First-principles data

Calculations on Li2MgBr4 (Cmmm, No. 65) with r²SCAN yield an electron–LO-phonon coupling constant αe of 2.37, an electron polaron binding energy of 92 meV, an electron-polaron mass m_pol of 0.53 m₀, a Frohlich coupling strength for holes of 6.90 and an average LO phonon energy of 38 meV. Calculations on AgOCN (P21/m, No. 11) with r2SCAN+rVV10 and r2SCAN yield an electron–LO-phonon coupling constant αe of 5.81, a Frohlich coupling strength for holes of 5.86 and an average LO phonon energy of 20 meV. Calculations on ordered Mg0.5Zn0.5Te (Pmc21, No. 26) with r2SCAN+rVV10 and r2SCAN yield an electron–LO-phonon coupling constant αe of 0.422, an electron polaron binding energy of 13 meV, an electron-polaron mass m_pol of 0.19 m₀, a Frohlich coupling strength for holes of 0.866, a polaron binding energy for holes of 26 meV and an average LO phonon energy of 30 meV. Calculations on PtSnSe (Pca21, No. 29) with r²SCAN yield an electron–LO-phonon coupling constant αe of 0.130, an electron polaron binding energy of 2.6 meV, an electron-polaron mass m_pol of 0.17 m₀ and an average LO phonon energy of 20 meV. With r2SCAN+rVV10 and r2SCAN, we obtain for BaS3 (P-421m, No. 113) an electron–LO-phonon coupling constant αe of 1.80, an electron polaron binding energy of 41 meV, an electron-polaron mass m_pol of 0.90 m₀, a Frohlich coupling strength for holes of 2.42, a polaron binding energy for holes of 56 meV and a polaron-renormalised hole mass of 2.3 m₀. Calculations on KNaSmTaO5 (P4/nmm, No. 129) with r²SCAN yield an electron–LO-phonon coupling constant αe of 3.80, an electron polaron binding energy of 201 meV, an electron-polaron mass m_pol of 2.2 m₀, a Frohlich coupling strength for holes of 6.09 and an average LO phonon energy of 51 meV. Calculations on InS (Pnnm, No. 58) with r²SCAN yield an electron–LO-phonon coupling constant αe of 0.741, an electron polaron binding energy of 24 meV, an electron-polaron mass m_pol of 0.43 m₀, a Frohlich coupling strength for holes of 0.880, a polaron binding energy for holes of 29 meV and a polaron-renormalised hole mass of 0.69 m₀. With r2SCAN+rVV10 and r2SCAN, we obtain for WMo2Te6 (P3m1, No. 156) an electron–LO-phonon coupling constant αe of 0.067, an electron polaron binding energy of 2.0 meV, an electron-polaron mass m_pol of 0.58 m₀ and an average LO phonon energy of 30 meV. Calculations on AsPO5 (P212121) with r²SCAN yield an electron–LO-phonon coupling constant αe of 1.84, an electron polaron binding energy of 164 meV, an electron-polaron mass m_pol of 0.74 m₀, a Frohlich coupling strength for holes of 7.22 and an average LO phonon energy of 87 meV. With r2SCAN+rVV10 and r2SCAN, we obtain for Sr4OI6 (P63mc, No. 186) an electron–LO-phonon coupling constant αe of 3.28, an electron polaron binding energy of 71 meV, an electron-polaron mass m_pol of 1.5 m₀, a Frohlich coupling strength for holes of 4.31, a polaron binding energy for holes of 94 meV and a polaron-renormalised hole mass of 4.1 m₀. Calculations on α-MgCl2 (R-3m) with r2SCAN+rVV10 and r2SCAN yield an electron–LO-phonon coupling constant αe of 1.75, an electron polaron binding energy of 81 meV, an electron-polaron mass m_pol of 0.53 m₀, a Frohlich coupling strength for holes of 4.61, a polaron binding energy for holes of 225 meV and an average LO phonon energy of 45 meV. Calculations on Lu(CH3ON)2(HCO2)3 (C2, No. 5) with r²SCAN yield an electron–LO-phonon coupling constant αe of 13.1, a Frohlich coupling strength for holes of 8.20 and an average LO phonon energy of 45 meV. With r2SCAN+rVV10 and r2SCAN, we obtain for monoclinic K2TeCl6 an electron–LO-phonon coupling constant αe of 3.56, an electron polaron binding energy of 104 meV, an electron-polaron mass m_pol of 2.1 m₀, a Frohlich coupling strength for holes of 6.39 and an average LO phonon energy of 28 meV. With r²SCAN, we obtain for BaBiO2F (P21/m, No. 11) an electron–LO-phonon coupling constant αe of 4.41, an electron polaron binding energy of 222 meV, an electron-polaron mass m_pol of 4.7 m₀, a Frohlich coupling strength for holes of 4.49, a polaron binding energy for holes of 228 meV and a polaron-renormalised hole mass of 5.0 m₀. Calculations on Ga7S10 (R32, No. 155) with r²SCAN yield an electron–LO-phonon coupling constant αe of 1.71, an electron polaron binding energy of 59 meV, an electron-polaron mass m_pol of 1.6 m₀, a Frohlich coupling strength for holes of 4.55, a polaron binding energy for holes of 166 meV and an average LO phonon energy of 34 meV. With r²SCAN, we obtain for ordered Mg0.125Zn0.875O (Cm, No. 8) an electron–LO-phonon coupling constant αe of 0.853, an electron polaron binding energy of 61 meV, an electron-polaron mass m_pol of 0.27 m₀, a Frohlich coupling strength for holes of 2.37, a polaron binding energy for holes of 174 meV and a polaron-renormalised hole mass of 3.4 m₀.